r2SCAN gives a nearest-neighbor Li_{Ga}–V_{O} pair in β-Ga2O3 (C2/m, No. 12) (with the Ga site 6-coordinated by O (⟨d⟩ = 2.00 Å) and the O site 3-coordinated by Ga (⟨d⟩ = 1.87 Å), net spin moment 1 μ_B at q = -1, 0 μ_B at q = -2, q = -1 metastable) (remark: one charge is never the lowest (negative U); this method missed its lab check) an E(-/2-) - E_VBM of 1.72 eV and an E_CBM - E(-/2-) of 1.30 eV. r2SCAN gives a nearest-neighbor Ca_{Al}–V_{N} pair in 2H-AlN (spin state with total moment 1 μB for defect charge +1 and 0 μB for defect charge 0) (remark: this method missed its lab check) an E(+/0) - E_VBM of 1.27 eV and an E_CBM - E(+/0) of 3.63 eV. r2SCAN gives a nearest-neighbor Sc_{Si}–V_{Si} pair in 4H-CSi (at the h site of Si and the k site of Si, spin moment 3 μB in charge state -2 and 2 μB in charge state -3) (remark: the same atoms are lower as another defect; the spin is unsure; the pair isn't bound at some charges; this method missed its lab check) an E(2-/3-) - E_VBM of 2.23 eV and an E_CBM - E(2-/3-) of 0.38 eV. DD-RSH-CAM predicts that W on Zr's site in HfZrO4 (P-1) (an ordered alloy) (remark: spin-orbit coupling matters here, and is left out; less sure for a partly filled d or f shell; the carriers may be the host's own; a charge may not be stable) has an E(3-/4-) - E_VBM of 6.12 eV and an E_CBM - E(3-/4-) of 0.40 eV. r2SCAN with HSE06 band edges gives interstitial Pt in ZrSiO4 (I41/amd) (remark: a lower state may be missing; spin-orbit coupling matters here, and is left out; less sure for a partly filled d or f shell; a charge may not be stable; the host's gap may be too narrow) an E(2+/+) - E_VBM of 2.86 eV, an E_CBM - E(2+/+) of 3.59 eV, an E(+/0) - E_VBM of 2.92 eV and an E_CBM - E(+/0) of 3.53 eV. HISS gives a nearest-neighbor Ti_{Si}–V_{N} pair in beta-N4Si3 (P63/m, No. 176) (N site in a shell of 3 Si, mean radius 1.73 Å, charge states -1 and -2 with net moments of 0 μB and 1 μB respectively, the -2 state being metastable) (remark: this method missed its lab check) an E(-/2-) - E_VBM of 4.52 eV and an E_CBM - E(-/2-) of 2.11 eV. rev-vdW-DF2 gives Cr on W's site in free-standing monolayer WSSe (Janus 2H) (remark: such values missed their lab check) an E(-/2-) - E_VBM of 2.67 eV, an E_CBM - E(-/2-) of -0.92 eV and a Fermi-level position of the -1/-2 charge-state transition, with the vacuum level as zero of -2.97 eV. HSE06 predicts that Ge on Mg's site in MgZn7Se8 (F-43m) (an ordered alloy) (remark: the host's gap may be too narrow) has an E(2+/+) - E_VBM of 1.25 eV, an E_CBM - E(2+/+) of 1.25 eV, an E(+/0) - E_VBM of 1.52 eV and an E_CBM - E(+/0) of 0.98 eV. DD-r2SCAN predicts that a Mo_{Al} center in α-Al2O3 (spin state with total moment 0 μB for defect charge +3 and 1 μB for defect charge +2) has an E(3+/2+) - E_VBM of 2.13 eV and an E_CBM - E(3+/2+) of 8.02 eV. r2SCAN with HSE06 band edges gives Fe on Ta's site in B-Ta2O5 (C2/c) (remark: less sure for a partly filled d or f shell; a charge may not be stable; the host's gap is unsure; this method missed its lab check) an E(0/-) - E_VBM of 1.62 eV, an E_CBM - E(0/-) of 3.12 eV, an E(-/2-) - E_VBM of 1.62 eV and an E_CBM - E(-/2-) of 3.12 eV. HSE06 + a hydrogenic model with r2SCAN's band mass predicts that a Cl_{S} center in galena (PbS) (Fm-3m, No. 225) (remark: spin-orbit coupling matters here, and is left out; this method missed its lab check) has an E(+/0) - E_VBM of 0.80 eV and an E_CBM - E(+/0) of 0.00 eV. HSE06 gives interstitial Mn inside the layer in free-standing monolayer 2H-MoSe2 (remark: the same atoms are lower as another defect; such values missed their lab check) an E(+/0) - E_VBM of 0.61 eV, an E_CBM - E(+/0) of 1.37 eV, a Fermi-level position of the +1/0 charge-state transition, with the vacuum level as zero of -5.11 eV, an E(0/-) - E_VBM of 1.66 eV, an E_CBM - E(0/-) of 0.32 eV and a Fermi-level position of the 0/-1 charge-state transition, with the vacuum level as zero of -4.06 eV. r2SCAN predicts that Be on Ga's site next to Zn on Ga's site in wurtzite GaN (P63mc) (net spin 0 μB at charge 0 and 1 μB at charge -1) (remark: one charge is never the lowest (negative U); one charge would lose its carrier to a band; this method missed its lab check) has an E(0/-) - E_VBM of -0.46 eV and an E_CBM - E(0/-) of 2.83 eV. r2SCAN with HSE06 band edges gives interstitial Mo in Si2CN4 (Aea2) (remark: a lower state may be missing; less sure for a partly filled d or f shell; the host's gap may be too narrow) an E(+/0) - E_VBM of 2.14 eV, an E_CBM - E(+/0) of 3.63 eV, an E(0/-) - E_VBM of 3.73 eV and an E_CBM - E(0/-) of 2.04 eV. DD-r2SCAN predicts that a nearest-neighbor Si_{B}–Si_{B} pair in BN (F-43m, No. 216) (most stable geometry for each charge state) (remark: not checked against measurements) has an E(+/0) - E_VBM of 4.96 eV, a pressure coefficient of the (+1/0) transition level relative to the valence band maximum of 4 meV/GPa and a d[EC − ε(+1/0)]/dP of 0 meV/GPa. DD-r2SCAN predicts that a nearest-neighbor Mg_{Hf}–H_{i} pair in m-HfO2 (spin state with total moment 1 μB for defect charge 0 and 0 μB for defect charge -1) (remark: one charge is never the lowest (negative U)) has an E(0/-) - E_VBM of 1.18 eV and an E_CBM - E(0/-) of 5.40 eV. HISS gives Si on As's site next to a vacancy of As in zinc-blende GaAs (F-43m) (net spin 0 μB at charge +2 and 1 μB at charge +1) (remark: one charge is never the lowest (negative U); this method missed its lab check) an E(2+/+) - E_VBM of 0.65 eV and an E_CBM - E(2+/+) of 1.07 eV. HISS gives a Ti_{Ge} center in alpha-quartz GeO2 (spin state with total moment 1 μB for defect charge +1 and 0 μB for defect charge 0) (remark: the same atoms are lower as another defect; this method missed its lab check) an E(+/0) - E_VBM of 0.86 eV and an E_CBM - E(+/0) of 6.05 eV. r2SCAN with HSE06 band edges predicts that a Ru_{i} center in O3PbZr (Pbam, No. 55) (remark: a lower state may be missing; less sure for a partly filled d or f shell; an unsure finite-size correction; the host's gap is unsure) has an E(5+/4+) - E_VBM of 0.94 eV and an E_CBM - E(5+/4+) of 2.92 eV. r2SCAN predicts that a C_{i} center in baddeleyite (O2Zr) (spin state with total moment 0 μB for defect charge +2 and 1 μB for defect charge +1) (remark: one charge is never the lowest (negative U); this method missed its lab check) has an E(2+/+) - E_VBM of 2.84 eV and an E_CBM - E(2+/+) of 1.32 eV. r2SCAN with HSE06 band edges gives a K_{Ga} center in luzonite Ga0.75Al0.25As (ordered alloy) an E(+/0) - E_VBM of 0.19 eV, an E_CBM - E(+/0) of 1.48 eV, an E(0/-) - E_VBM of 0.57 eV, an E_CBM - E(0/-) of 1.10 eV, an E(-/2-) - E_VBM of 0.87 eV and an E_CBM - E(-/2-) of 0.80 eV. DD-RSH-CAM gives Be on Y's site in rhombohedral YOF (R-3m) (remark: the host's gap may be too wide; this method missed its lab check) an E(+/-) - E_VBM of 2.91 eV and an E_CBM - E(+/-) of 5.62 eV. DD-RSH-CAM + a hydrogenic model with r2SCAN's band mass gives a Cu_{i} center in ordered inverse spinel O4SnZn2 (P4122, No. 91) (remark: a lower state may be missing; less sure for a partly filled d or f shell; the host's gap may be too wide; this method missed its lab check) an E(+/0) - E_VBM of 4.75 eV and an E_CBM - E(+/0) of 0.03 eV. HSE06 predicts that a B_{O} center in C-type O3Sc2 (remark: the host's gap may be too narrow) has an E(2+/0) - E_VBM of 4.27 eV and an E_CBM - E(2+/0) of 1.44 eV.